Relaxed structures from a DFT study of Sb on As's site at the As core of the 90° Shockley partial in GaAs (F-43m)

They can include metastable forms and reference structures, such as a clean host or a free molecule. Learned potentials proposed many of the starting structures, and made any amorphous part.

The defect in the dipole's cell (As287Ga288Sb, charge -3, net moment 1 μB), relaxed in r2SCAN:
576
Lattice="19.6274 -19.6999 0.0151 21.968 19.6999 -0.0305 0 0 16.0337" pbc="T T T"
As 20.446 -16.829 0.017
Ga 22.728 -15.995 0.015
As 15.674 -13.547 0.012
As 22.625 -13.536 0.011
Ga 17.994 -12.722 0.015
As 17.969 -10.258 0.01
As 10.976 -10.247 0.009
Ga 20.289 -9.438 0.008
As 20.332 -6.978 0.008
Ga 29.523 -6.181 0.009
Ga 8.599 -6.118 0.015
Ga 15.704 -6.146 0.001
Ga 22.653 -6.149 0.004
As 8.509 -3.66 0.019
As 15.833 -3.689 -0.003
As 22.784 -3.692 0.005
As 29.582 -3.731 0.001
Ga 3.827 -2.868 0.02
Ga 18.194 -2.875 0.004
Ga 25.113 -2.857 -0.002
As 18.529 -0.431 0.004
Ga 20.854 0.412 -0.005
As 21.13 2.862 -0.004
As 14.351 2.999 -0.01
Ga 30.574 3.612 0.007
Ga 16.633 3.748 -0.003
Ga 23.462 3.7 -0.011
Ga 37.742 3.687 -0.002
As 30.594 6.107 -0.011
As 16.706 6.181 -0.006
As 23.576 6.157 -0.008
Ga 19.002 6.983 -0.007
Ga 25.907 6.976 -0.011
Ga 32.931 6.963 -0.021
As 12.131 9.425 -0.016
As 19.028 9.424 -0.009
As 25.946 9.438 -0.011
Ga 14.44 10.193 -0.005
Ga 21.324 10.255 -0.011
Ga 28.272 10.265 -0.009
As 14.426 12.618 0.01
As 21.295 12.705 -0.015
As 28.249 12.729 -0.014
Ga 23.593 13.539 -0.012
As 23.497 15.992 -0.015
Ga 18.874 16.788 -0.026
Ga 31.91 -3.029 0.128
As 3.488 -0.416 0.096
Ga 1.156 0.414 0.053
Ga 7.915 0.4 0.06
Ga 13.879 0.617 0.273
As 32.472 -0.642 0.523
Ga 11.638 0.611 1.308
As 34.735 -0.678 1.723
Ga 12.18 -6.058 1.944
As 12.243 -3.574 1.853
As 10.963 2.932 1.896
Ga 34.05 3.574 1.904
Ga 8.701 7.025 1.946
As 16.997 -16.837 2.016
Ga 19.289 -15.998 2.018
As 19.165 -13.54 2.019
As 26.046 -13.499 1.99
Ga 14.458 -12.768 2.015
Ga 21.47 -12.715 2.013
As 14.462 -10.277 2.01
As 21.444 -10.258 2.01
As 28.306 -10.245 1.988
Ga 30.611 -9.479 2.002
Ga 9.817 -9.398 2.025
Ga 16.795 -9.443 2.015
Ga 23.747 -9.422 2.008
As 30.607 -7.053 2.012
As 16.842 -6.972 2.019
As 23.787 -6.971 2.007
As 9.831 -6.903 2.015
Ga 19.181 -6.158 2.013
Ga 26.097 -6.148 2.002
As 5.038 -3.672 2.031
As 19.313 -3.698 2.019
As 26.209 -3.695 2.003
Ga 35.132 -3.084 1.956
Ga 21.656 -2.862 2.005
Ga 28.529 -2.891 2.022
Ga 14.684 -2.816 1.98
As 21.975 -0.414 1.995
As 28.864 -0.444 1.998
Ga 17.492 0.404 2.031
Ga 24.342 0.418 1.955
Ga 39.286 0.402 2.005
As 4.242 2.873 2.007
As 17.708 2.862 2.001
As 24.619 2.87 1.98
Ga 20.011 3.692 2.002
Ga 26.988 3.672 1.977
Ga 6.492 3.76 1.965
Ga 13.205 3.821 1.967
As 20.124 6.146 1.999
As 27.076 6.145 1.983
As 34.08 6.077 1.973
As 13.267 6.238 1.995
Ga 15.574 6.98 2
Ga 22.434 6.98 1.998
Ga 29.424 6.958 1.996
As 15.585 9.408 2.004
As 22.474 9.437 1.996
As 29.456 9.443 1.991
Ga 17.877 10.228 1.995
Ga 24.789 10.267 1.995
As 17.845 12.666 1.988
As 24.768 12.727 1.995
Ga 20.126 13.509 1.987
Ga 27.084 13.567 1.998
As 20.028 15.956 1.978
Ga 22.298 16.808 1.984
As 21.983 19.265 1.997
Ga 32.918 -6.34 2.053
As 32.895 -3.942 2.126
Ga 7.355 -2.793 2.067
As 15.203 -0.405 2.059
Ga 4.67 0.425 2.082
As 31.64 2.793 2.054
As 7.051 -0.337 2.21
Ga 31.181 0.357 2.317
As 11.753 -0.365 3.634
Ga 11.194 -2.755 3.914
As 38.122 -0.487 3.947
Ga 9.855 3.807 3.925
As 9.844 6.237 3.939
As 20.441 -16.83 4.029
Ga 22.729 -15.994 4.027
As 15.67 -13.556 4.021
As 22.621 -13.539 4.017
Ga 17.986 -12.722 4.021
Ga 24.912 -12.704 4.009
As 10.976 -10.28 4.024
As 17.97 -10.263 4.015
As 24.882 -10.253 4.008
Ga 13.296 -9.409 4.007
Ga 20.289 -9.441 4.013
Ga 27.179 -9.43 3.998
As 20.334 -6.984 4.011
As 27.201 -6.988 4.007
As 13.322 -6.914 3.984
Ga 29.508 -6.2 4.018
Ga 15.677 -6.122 4.022
Ga 22.651 -6.148 4.008
Ga 8.677 -6.007 4.026
As 29.573 -3.763 4.028
As 36.255 -3.802 4.007
As 15.777 -3.653 4.03
As 22.78 -3.695 4.005
As 8.707 -3.498 4.032
Ga 3.792 -2.88 4.022
Ga 18.16 -2.859 4.017
Ga 25.104 -2.86 4.005
As 3.453 -0.424 4.026
As 25.389 -0.411 3.988
Ga 35.679 0.15 3.976
Ga 1.128 0.41 4.016
Ga 14.05 0.393 4.046
Ga 20.855 0.41 4.021
Ga 27.721 0.421 3.981
Sb 35.348 2.751 4.005
As 14.279 2.867 3.955
As 21.143 2.862 4
As 28.106 2.864 4.006
As 7.574 2.999 3.993
Ga 16.575 3.678 3.999
Ga 23.476 3.695 3.993
Ga 37.805 3.686 3.998
As 16.679 6.131 4.004
As 30.561 6.133 4.023
As 23.591 6.157 3.995
Ga 32.92 6.915 4.006
Ga 12.135 7.024 3.997
Ga 18.98 6.956 4.002
Ga 25.924 6.983 3.993
As 12.13 9.446 3.999
As 19.012 9.406 4.002
As 25.969 9.454 3.994
Ga 14.446 10.189 4.018
Ga 21.31 10.243 4
Ga 28.301 10.298 3.998
As 14.431 12.603 4.041
As 21.277 12.696 3.998
As 28.31 12.783 3.994
Ga 16.698 13.468 3.996
Ga 23.576 13.527 3.995
As 23.468 15.98 3.992
Ga 18.874 16.779 3.982
Ga 31.857 -2.937 4.116
As 18.508 -0.415 4.074
Ga 30.504 3.661 4.066
As 32.307 -0.56 4.245
Ga 8.082 0.612 4.293
Ga 10.316 0.604 5.331
As 10.941 2.928 5.906
As 16.973 -16.852 6.042
Ga 19.271 -16.014 6.04
As 19.155 -13.552 6.025
As 26.042 -13.5 6.025
Ga 14.44 -12.785 6.025
Ga 21.461 -12.725 6.023
As 14.455 -10.291 6.006
As 21.435 -10.266 6.019
As 28.307 -10.254 5.997
Ga 16.789 -9.459 6.017
Ga 30.607 -9.468 6.014
Ga 9.815 -9.406 6.027
Ga 23.738 -9.428 6.009
As 16.843 -6.991 6.01
As 23.774 -6.976 6.013
As 30.605 -7.048 6.021
As 9.829 -6.91 6.027
Ga 19.179 -6.17 6.012
Ga 26.082 -6.153 6.009
Ga 12.175 -6.063 6.007
As 5.011 -3.703 6.014
As 19.311 -3.712 6.008
As 26.183 -3.704 6.015
As 12.23 -3.573 6.005
Ga 35.134 -3.007 6.04
Ga 21.651 -2.875 6.007
Ga 28.494 -2.889 6.022
Ga 7.314 -2.814 6.014
As 34.727 -0.632 6.049
As 21.964 -0.427 6.012
As 28.756 -0.445 6
Ga 24.283 0.427 5.994
Ga 39.237 0.38 5.974
As 4.236 2.876 6.018
As 17.688 2.855 6.009
As 24.596 2.875 6.007
Ga 13.23 3.718 5.968
Ga 20.007 3.676 6.002
Ga 26.953 3.697 6.011
Ga 6.496 3.759 6.02
As 34.067 6.045 6.025
As 20.121 6.135 6.004
As 13.255 6.166 5.986
As 27.063 6.161 6.009
Ga 8.705 7.011 5.959
Ga 15.556 6.958 6.01
Ga 22.434 6.967 6.001
Ga 29.41 6.972 6.031
As 15.577 9.395 6.025
As 22.471 9.425 6.001
As 29.45 9.451 6.012
Ga 17.87 10.224 6.006
Ga 24.786 10.252 5.999
As 17.838 12.665 6.009
As 24.757 12.71 5.995
Ga 20.118 13.516 6.003
Ga 27.071 13.543 5.993
As 20.02 15.965 6
Ga 22.293 16.816 5.996
As 21.983 19.274 5.989
Ga 32.906 -6.294 6.052
As 32.893 -3.897 6.092
Ga 14.64 -2.789 6.057
As 6.762 -0.403 6.094
Ga 4.483 0.412 6.058
Ga 17.316 0.411 6.073
As 31.598 2.739 6.078
Ga 34.003 3.526 6.128
As 14.923 -0.337 6.198
Ga 31.115 0.254 6.164
As 10.206 -0.389 7.636
Ga 10.82 -2.778 7.912
Ga 9.871 3.778 7.925
As 20.442 -16.835 8.04
Ga 22.724 -16 8.034
As 15.651 -13.573 8.028
As 22.62 -13.542 8.026
Ga 17.972 -12.738 8.027
Ga 24.9 -12.678 8.017
As 10.968 -10.269 8.038
As 17.956 -10.273 8.025
As 24.875 -10.237 8.015
Ga 13.302 -9.44 8.012
Ga 20.277 -9.448 8.021
Ga 27.177 -9.431 8.001
As 13.351 -6.96 7.989
As 20.318 -6.989 8.023
As 27.195 -6.992 8.01
Ga 15.698 -6.154 8.017
Ga 22.636 -6.159 8.018
Ga 29.498 -6.201 8.019
Ga 8.599 -6.12 8.031
As 29.56 -3.769 8.02
As 8.51 -3.662 8.034
As 15.829 -3.695 8.012
As 22.753 -3.704 8.02
Ga 3.821 -2.869 8.031
Ga 18.189 -2.88 8.018
Ga 25.072 -2.866 8.012
As 38.186 -0.454 8.002
As 18.524 -0.436 8.017
As 25.337 -0.416 8.014
Ga 1.133 0.406 8.044
Ga 20.845 0.41 8.005
Ga 27.665 0.411 7.98
As 35.376 2.749 8.039
As 7.63 2.881 8
As 21.129 2.859 8.013
As 28.077 2.852 8.026
As 14.355 2.998 8.006
Ga 16.638 3.745 8.014
Ga 23.461 3.695 8.016
Ga 37.685 3.657 7.999
As 30.561 6.106 8.04
As 9.839 6.212 7.958
As 16.71 6.178 8.015
As 23.577 6.153 8.012
Ga 32.91 6.931 8.021
Ga 12.137 6.992 7.986
Ga 19.004 6.983 8.009
Ga 25.908 6.974 8.018
As 12.133 9.42 7.992
As 19.027 9.426 8.01
As 25.946 9.436 8.011
Ga 14.433 10.213 8.028
Ga 21.324 10.255 8.006
Ga 28.272 10.259 8.02
As 21.291 12.706 8.004
As 28.25 12.725 8.007
Ga 16.692 13.467 8.021
Ga 23.589 13.538 8.001
As 23.49 15.991 7.995
Ga 18.851 16.794 8.003
As 36.243 -3.809 8.054
Ga 31.844 -2.946 8.085
As 3.473 -0.418 8.099
Ga 35.808 0.272 8.055
Ga 7.917 0.399 8.073
Ga 30.48 3.615 8.072
As 14.408 12.641 8.054
As 32.232 -0.565 8.159
Ga 13.885 0.616 8.287
Ga 11.642 0.611 9.323
As 12.243 -3.575 9.869
As 10.966 2.933 9.911
As 16.96 -16.842 10.023
Ga 19.26 -16.005 10.031
As 19.158 -13.547 10.028
As 26.047 -13.501 10.004
Ga 14.447 -12.774 10.034
Ga 21.463 -12.724 10.026
As 14.458 -10.283 10.025
As 21.434 -10.268 10.023
As 28.312 -10.245 10
Ga 30.624 -9.483 10.008
Ga 9.812 -9.396 10.044
Ga 16.79 -9.45 10.031
Ga 23.736 -9.434 10.022
As 30.62 -7.061 10.008
As 16.836 -6.979 10.036
As 23.768 -6.984 10.021
As 9.829 -6.901 10.032
Ga 19.173 -6.164 10.03
Ga 26.075 -6.168 10.013
Ga 12.179 -6.06 9.958
As 5.037 -3.669 10.043
As 19.299 -3.704 10.038
As 26.167 -3.718 10.012
Ga 21.637 -2.869 10.027
Ga 28.474 -2.911 10.006
Ga 35.135 -2.881 10.041
Ga 14.684 -2.817 9.997
As 28.734 -0.462 9.966
As 34.648 -0.509 10.025
As 21.91 -0.418 10.037
Ga 17.495 0.4 10.05
Ga 24.243 0.426 10.019
Ga 39.303 0.401 9.99
As 4.244 2.872 10.022
As 17.708 2.857 10.018
As 24.594 2.871 10.028
Ga 34.136 3.511 10.035
Ga 20.011 3.686 10.021
Ga 26.963 3.682 10.041
Ga 6.494 3.758 9.98
Ga 13.208 3.823 9.983
As 34.086 6.038 10.011
As 20.126 6.141 10.014
As 13.267 6.241 10.012
As 27.067 6.15 10.028
Ga 8.704 7.025 9.959
Ga 15.574 6.983 10.018
Ga 22.434 6.978 10.017
As 15.585 9.414 10.025
As 22.475 9.436 10.013
As 29.455 9.433 10.027
Ga 17.879 10.229 10.018
Ga 24.788 10.27 10.014
As 17.848 12.666 10.019
As 24.768 12.73 10.009
Ga 20.126 13.518 10.007
Ga 27.084 13.57 10.014
As 20.028 15.966 9.999
Ga 22.3 16.808 9.997
As 21.997 19.265 10.002
Ga 32.898 -6.223 10.074
As 32.881 -3.797 10.124
Ga 7.354 -2.791 10.08
As 15.205 -0.406 10.077
Ga 4.665 0.424 10.086
As 31.685 2.726 10.066
Ga 29.422 6.942 10.051
As 7.047 -0.336 10.22
Ga 31.105 0.278 10.15
As 11.753 -0.364 11.65
Ga 11.194 -2.754 11.929
Ga 35.919 0.364 11.871
Ga 9.858 3.81 11.941
As 20.432 -16.83 12.037
Ga 22.722 -15.999 12.039
As 15.677 -13.553 12.032
As 22.615 -13.546 12.031
Ga 17.992 -12.727 12.033
Ga 24.906 -12.718 12.023
As 10.976 -10.274 12.038
As 17.97 -10.266 12.031
As 24.867 -10.272 12.023
Ga 27.164 -9.465 12.01
Ga 13.299 -9.403 12.02
Ga 20.287 -9.445 12.029
As 20.329 -6.988 12.028
As 27.167 -7.035 12.016
As 13.322 -6.91 11.999
Ga 29.478 -6.306 12.01
Ga 22.644 -6.155 12.025
Ga 15.678 -6.121 12.039
Ga 8.676 -6.001 12.041
As 29.481 -3.898 11.994
As 36.264 -3.773 12.02
As 15.775 -3.653 12.05
As 22.765 -3.702 12.025
As 8.706 -3.493 12.047
Ga 3.797 -2.876 12.035
Ga 18.157 -2.861 12.041
Ga 25.084 -2.874 12.017
As 3.464 -0.421 12.038
As 25.347 -0.423 12.016
As 38.257 -0.438 12.01
Ga 1.144 0.415 12.021
Ga 27.67 0.378 11.958
As 28.137 2.818 12.035
As 35.439 2.813 12.013
As 14.277 2.868 11.972
As 21.131 2.862 12.029
As 7.577 3.002 12.008
Ga 16.574 3.674 12.015
Ga 23.46 3.702 12.027
Ga 37.742 3.684 11.999
As 16.68 6.126 12.018
As 9.847 6.241 11.956
As 23.585 6.163 12.021
Ga 18.981 6.948 12.017
Ga 32.933 6.924 12.013
Ga 12.138 7.029 12.014
Ga 25.915 6.995 12.022
As 19.019 9.395 12.014
As 12.133 9.454 12.016
As 25.966 9.464 12.017
Ga 14.442 10.218 12.026
Ga 21.313 10.244 12.015
Ga 28.298 10.306 12.018
As 14.427 12.645 12.037
As 21.284 12.697 12.01
As 28.309 12.79 12.012
Ga 16.702 13.491 12.018
Ga 23.581 13.53 12.01
As 23.475 15.983 12.005
Ga 18.884 16.806 12.005
Ga 31.714 -3.028 12.143
As 18.494 -0.416 12.107
Ga 14.05 0.393 12.064
Ga 20.834 0.412 12.069
Ga 30.583 3.553 12.083
As 30.592 6.065 12.059
Ga 8.079 0.613 12.306
As 31.23 -0.626 12.579
Ga 10.315 0.605 13.347
As 28.95 -0.595 13.793
As 34.907 -0.472 13.9
As 10.938 2.929 13.923
As 16.966 -16.833 14.047
Ga 19.269 -16.003 14.047
As 19.162 -13.544 14.042
As 26.044 -13.498 14.042
Ga 14.498 -12.72 14.033
Ga 21.467 -12.724 14.039
As 21.435 -10.266 14.036
As 14.482 -10.246 14.022
As 28.313 -10.249 14.014
Ga 30.617 -9.462 14.037
Ga 9.813 -9.394 14.036
Ga 16.812 -9.434 14.033
Ga 23.737 -9.436 14.026
As 16.855 -6.972 14.028
As 23.768 -6.986 14.029
As 30.616 -7.037 14.039
As 9.828 -6.902 14.041
Ga 19.19 -6.159 14.033
Ga 26.078 -6.182 14.024
Ga 12.175 -6.06 14.023
As 5.011 -3.696 14.032
As 19.32 -3.704 14.03
As 26.16 -3.737 14.025
As 12.229 -3.571 14.022
Ga 28.471 -2.989 13.986
Ga 21.66 -2.869 14.034
Ga 35.116 -2.937 14.001
Ga 7.315 -2.811 14.032
As 21.982 -0.423 14.046
Ga 24.31 0.426 14.037
Ga 39.349 0.417 14.006
As 4.235 2.878 14.032
As 17.681 2.855 14.029
As 24.607 2.876 14.025
Ga 13.228 3.72 13.986
Ga 19.997 3.679 14.026
Ga 26.97 3.687 14.005
Ga 34.247 3.66 14.013
Ga 6.497 3.761 14.036
As 20.117 6.136 14.024
As 34.147 6.136 14.018
As 13.253 6.169 14.004
As 27.07 6.156 14.021
Ga 8.708 7.014 13.978
Ga 15.555 6.958 14.018
Ga 22.427 6.973 14.02
Ga 29.421 6.962 14.029
As 15.579 9.395 14.023
As 22.47 9.429 14.018
As 29.454 9.446 14.021
Ga 17.876 10.211 14.014
Ga 24.783 10.261 14.018
As 17.857 12.65 14.003
As 24.758 12.717 14.013
Ga 20.132 13.518 14.015
Ga 27.071 13.551 14.009
As 20.041 15.97 14.009
Ga 22.315 16.818 14.015
As 22.054 19.28 14.023
Ga 32.921 -6.275 14.06
As 32.893 -3.851 14.095
Ga 14.638 -2.788 14.076
As 6.763 -0.4 14.111
Ga 4.483 0.415 14.078
Ga 17.306 0.411 14.1
As 31.915 2.788 14.102
As 14.916 -0.336 14.219
Ga 32.635 0.387 14.294
As 10.204 -0.388 15.653
Ga 10.819 -2.777 15.93
Ga 27.94 0.404 15.948
Ga 35.945 0.354 15.916
Ga 9.869 3.779 15.943
Ga 24.905 -12.671 16.034
As 24.883 -10.229 16.033
Ga 13.312 -9.425 16.03
Ga 27.187 -9.421 16.019
As 27.214 -6.977 16.03
As 13.356 -6.949 16.007
As 36.266 -3.823 15.98
As 25.52 -0.418 15.978
As 38.261 -0.445 16.006
As 35.431 2.805 16.008
As 7.627 2.882 16.018
As 28.168 2.857 15.983
As 9.838 6.213 15.978
Ga 12.134 6.995 16.007
Ga 16.71 13.446 15.999
